We ran r²SCAN on TlBi (F-43m) and found that its mean atomic volume is 41 Å³/atom.

When Al3As2Sb (I-4m2) is calculated with GGA-PBE, the mean atomic volume is 26 Å³/atom.